When W3MoS8 [P-6m2, No. 187] ((0001) biaxial strain, ε = +0.75%) is calculated with PBE+D3(BJ), the volume per atom is 17.6 Å³/atom. We ran DFT-PBEsol on RhPtO4 [Cmmm, No. 65] ([010] axis strained uniaxially by -1.5%) and found that its volume per atom is 10.4 Å³/atom.